Calculated properties

β-Si<sub>3</sub>N<sub>4</sub>(10-10) after adsorption of 9.1 hydrogen atoms per nm² on the clean surface, simulation cell with a 1.32 nm² cross-section parallel to the surface; r²SCAN+rVV10 (remark: a rebuilt layer, which a real surface needn't reach; from a provisional projection); ⟨ICOHP⟩ of intact Si–N back bonds, before modification, surface Si sites taking up 1 added H: -9.27 eV; avg. ICOHP (Si–N back bonds, intact), after modification, surface Si bound to 1 added H: -7.91 eV
ZrN(100) + 4.8 Br/nm² (adsorbed on the bare surface), simulation cell with a 0.84 nm² cross-section parallel to the surface; r²SCAN+rVV10 (remark: from a provisional projection); ⟨ICOHP⟩ of intact Zr–N back bonds, before modification, surface Zr sites taking up 1 added Br: -3.69 eV; avg. ICOHP (Zr–N back bonds, intact), after modification, surface Zr bound to 1 added Br: -3.30 eV